DFT results

Q: What does r2SCAN+D3(BJ) give for orthorhombic HgMg$_2$Te$_4$Zn [Pmm2] (biaxially strained by +0.8% in the (100) plane) (remark: without LO-TO splitting)?
A: The top zone-centre optical mode is 266 cm⁻¹.

Q: What does GLLB-SC give for hexagonal AlGa$_2$Sb$_3$ [P6$_3$mc]?
A: The theoretical bandgap is 0.53 eV.

Q: What does DFT-PBEsol give for AlCMo$_2$ MAX phase?
A: The e-ph resistivity at 300 K (I ∥ ab) is 11.54 uOhm cm, the ρ$_{ph}$(300 K) along c is 31.78 uOhm cm, the electron-phonon coupling strength λ is 0.339 and the 300 K electron mean free path is 7.883 nm.

Q: What does DFT-PBEsol give for CdZnS2 [I-42d] (remark: doubtful)?
A: The κ$_L$ along the c axis at 300 K is 10.53 W/m-K.

Task: estimate the DFT (r2SCAN) result for Cs2MgGeTe4 [I-42m].
Answer: CBM effective mass 0.52 m_0

Task: estimate the DFT-PBEsol result for La4As [Pm-3m].
Answer: enthalpy of formation -0.31 eV/atom

Task: estimate the DFT-PBEsol result for orthorhombic AgMo$_3$NbTa [Cmm2].
Answer: B$_0$ 215 GPa

Task: estimate the hybrid DFT (HSE06) result for 8H-silicon carbide (biaxially strained by +0.5% in the (0001) plane).
Answer: theoretical minimum direct energy gap 3.878 eV
In experiments on unstrained SiC (cubic, F-43m), the smallest direct gap is 6.0 eV (300 K).

Task: estimate the DFT (r2SCAN) result for triclinic AsAu$_2$InS$_4$ [P1].
Answer: lowest optical phonon frequency at Γ (imaginary shown as negative) 30.15 cm⁻¹, mean electronic dielectric constant ε$_∞$ 6.599 and directionally averaged long-wavelength refractive index 2.569

Q: What does PET-OMat-S (machine-learned potential) give for trigonal AsB$_4$P$_2$Sb [P3m1]?
A: The lowest optical phonon frequency at Γ (imaginary shown as negative) is 89.44 cm⁻¹.

Q: What does rVV10 give for monoclinic Nb$_2$S$_4$SeTe$_3$W$_2$ [Pm]?
A: The enthalpy of formation is -0.61 eV/atom.

Q: What does DFT-PBEsol give for monoclinic Cu$_2$TaW [Pm]?
A: The DOS near E$_F$ (about ±0.2 eV) is 0.498 states/eV per atom, the mean magnitude of the group velocity on the Fermi surface is 4.251 10⁵ m/s, the VRH shear modulus G is 49.67 GPa, the Hill-averaged Young's modulus is 138.4 GPa, the ħω_p (directional average) is 5.023 eV and the directionally averaged resistivity–mean free path product is 10.86 10⁻¹⁶ Ω m².

Task: estimate the r2SCAN+rVV10 result for tetragonal Fe$_6$GeSn [P4/mmm].
Answer: DOS near E$_F$ (about ±0.2 eV) 0.392 states/eV per atom, spin polarization P close to the Fermi level -7.31 % and maximum spin magnetic moment on a single atom 2.770 μB

Q: What does AM05 give for tetragonal K$_2$NaNbO$_8$ [I-42m]?
A: The lowest optical phonon frequency at Γ (imaginary shown as negative) is 36.11 cm⁻¹.

Task: estimate the DFT-PBEsol result for rhombohedral CdHfN$_2$ [R-3m] (biaxially strained by -0.8% in the (0001) plane) (remark: doubtful: two programs disagree under PBEsol).
Answer: ε$_s$ 60.1

Q: What does HSE12s give for orthorhombic C$_4$Si$_3$W [Amm2]?
A: The average volume per atom is 11.0 A^3/atom.